compound; space group; system; functional; remark; E_b,n (classical, CC diagram, q = +3 before capture) [eV]; non-radiative electron-capture barrier by Marcus theory, starting from charge state +3 [eV]
monoclinic HfO2; P21/c; interstitial Hf, net spin 1 μB at charge +3 and 0 μB at charge +2; HISS; such barriers missed their lab check, and real ones can be far lower; 0.58; 0.30